Computed values

r²SCAN run on Li2EuSiSe4 in I-42m finished: formation energy = -1.37 eV per atom
r2SCAN+rVV10 run on Tl2Mn3Te6 (thallium manganese telluride) in C2/m finished: formation energy = -0.40 eV per atom
r2SCAN+rVV10 run on RbLiNpS3 (rubidium lithium neptunium sulfide) in Cmcm finished: formation energy = -1.75 eV per atom
r²SCAN run on Co-Ru compound CoRu3 in P-6m2 finished: formation energy = 0.11 eV per atom
r²SCAN run on AgAuSn in R-3m finished: formation energy = -0.01 eV per atom
r²SCAN run on Ca3Pd2Zn2P4 (calcium palladium zinc phosphide) in P-3m1 finished: formation energy = -0.99 eV per atom
r²SCAN run on Y-Ni-In compound Y2Ni9In in Cmmm finished: formation energy = -0.28 eV per atom
r2SCAN+rVV10 run on CsYCdI6 (cesium yttrium cadmium iodide) in P312 finished: formation energy = -1.32 eV per atom
r²SCAN run on TiAs2 (titanium arsenide) in I4/mcm finished: formation energy = -0.66 eV per atom
r²SCAN run on Pd3(AsO4)2 in P-1 finished: formation energy = -0.86 eV per atom
r²SCAN run on Rb4RhO5 (rubidium rhodium oxide) in I4 finished: formation energy = -1.21 eV per atom
r²SCAN run on Na2InGaF6 (sodium indium gallium fluoride) in R3 finished: formation energy = -2.72 eV per atom
r²SCAN run on TiNb3Ge2C2 in P3m1 finished: formation energy = -0.66 eV per atom
r²SCAN run on BaCaZnS3 in Cmcm finished: formation energy = -1.94 eV per atom
r²SCAN run on TlIr(PO4)2 in C2/m finished: formation energy = -1.70 eV per atom
r²SCAN run on Hf4AlSi (hafnium aluminum silicide) in I422 finished: formation energy = -0.56 eV per atom